Computed values

crystal & symmetry & case & theory & remark & result \\
\hline
CuRu$_3$Ti$_4$ & Fmmm, orthorhombic & - & SCAN+rVV10 & doubtful: it includes the strain energy of another functional's geometry & formation energy per atom -0.71 eV atom⁻¹ \\
Ga$_2$InTeSe$_2$ & P1, triclinic & - & HSE06+D3(BJ) & - & calculated largest spacing between adjacent energy levels near the Fermi level 1.258 eV; calculated HOMO-LUMO energy gap ΔE$_{HL}$ 1.258 eV \\
ordered Mg$_{0.5}$Zn$_{0.5}$S & P$\bar{4}$m2, tetragonal & neutral He$_\text{i}$, +1.5% biaxial strain in the (001) plane, 32-atom supercell & LAK & - & calculated largest spacing between adjacent energy levels near the Fermi level 3.639 eV; calculated HOMO-LUMO energy gap ΔE$_{HL}$ 3.639 eV \\
Cu$_2$La$_2$P$_3$ & P$\bar{1}$, triclinic & neutral V$_\text{La}$ (10-fold site), relative to the pure elements, supercell of 28 atoms & MS1 & doubtful: it includes the strain energy of another functional's geometry & E$_f$ 5.05 eV \\
AuPtNb$_{10}$ & P$\bar{1}$, triclinic & - & BEEF-vdW & doubtful: it includes the strain energy of another functional's geometry & mixing enthalpy with respect to C2/m Nb$_5$Pt and C2/m Nb$_5$Au 2.569 meV atom⁻¹ \\
HfZr3Sb2P2 & P3m1 & (11-20) surface, 5.7 Å film & DFT-PBEsol & - & E$_{vac}$ − E$_F$ 4.15 eV \\
Ti3In & I4/mmm & (100) surface, 8.0 Å film & DFT (r2SCAN) & - & E$_{vac}$ − E$_F$ 3.99 eV \\
Nb$_8$Ge & Fmmm, orthorhombic & - & DFT-PBEsol & - & lowest zone-center optical phonon frequency (negative if imaginary) 81.24 1/cm \\
SmAu2Si2 & I4/mmm & - & HSE12s & - & calculated band gap 0.00 eV \\
YTe$_2$ & P4/nmm, tetragonal & neutral N$_\text{i}$, 24-atom host supercell & DFT (r2SCAN) & doubtful & DOS within ~0.4 eV of E$_F$ 0.372 states/eV per atom \\
ZrHfCSb (11$\bar{2}$0) surface & P$\bar{3}$m1, trigonal & 6.8-Å-thick slab & DFT (r2SCAN) & - & mean nearest-neighbour (NN) spacing 2.374 Å; z$_{max}$ − z$_{min}$ of the slab's atomic positions 5.666 Å; shortest interatomic distance 2.171 Å \\
ordered LiBr$_{0.5}$I$_{0.5}$ (110) surface & I$\bar{4}$2d, tetragonal & 8.6-Å-thick slab & HSEsol & - & calculated band gap 5.54 eV \\
AlGa$_2$In$_3$P$_6$ & Pm, monoclinic & neutral V$_\text{P}$ (site 1 of 6), relative to the pure elements, supercell of 24 atoms & PBEsol+D3(BJ) & doubtful: it includes the strain energy of another functional's geometry & E$_f$ 2.82 eV \\
ordered Ga$_{0.4}$Al$_{0.6}$P$_{0.2}$Sb$_{0.8}$ & C2, monoclinic & - & DFT (r2SCAN) & - & effective mass of electrons 0.18 mₑ \\
Ni$_9$CoFe$_2$ & P4/mmm, tetragonal & Mn$_\text{Co}$, 1 of 4 replaced & DFT-PBEsol & - & ΔE$_{sub}$ -0.50 eV \\
Ga$_6$N$_5$Sb & Pm, monoclinic & neutral Cu$_\text{i}$, 24-atom host supercell & DFT (r2SCAN) & - & maximum host-atom displacement Δr$_{max}$ 0.891 Å \\